Calculated properties

| Compound | Space group | Functional | Debye temperature from elastic constants [K] |
|---|---|---|---|
| CuPd2 | I4/mmm | r2SCAN | 313.9 |
| YScIn2N4 | P2/m | PBEsol | 534.1 |
| Mg2Zn4S3Te3 | P3m1 | SG4 | 235.7 |
| Ta5Sn | Cmmm | PBEsol | 263.6 |
| CaHgI2 | R-3m | PBEsol | 95.90 |
| La2PdIrAl4 | Amm2 | PBEsol | 250.7 |
| Co3RuPd4Si4 | I-42m | PET-OMat-S (machine-learned potential) | 342.9 |
| TaZrMo2P4 | Amm2 | PBEsol | 521.6 |